Re(10-10) [P6_3/mmc]/Al2O3(100) [C2/m] interface | r²SCAN+rVV10 | minimum atom–atom distance between film and substrate 2.21 Å | interface dipole (ID) 1.33 eV